Computed values

SevenNet-l3i5 (machine-learned potential) gives YSc2GaC (space group P4/mmm) a lowest optical phonon at the zone centre (negative if imaginary) of 74.67 cm⁻¹.
r²SCAN predicts that Ti6HfNb2In3 (space group Cmmm) (remark: without LO-TO splitting) has a top optical phonon of 246 cm⁻¹.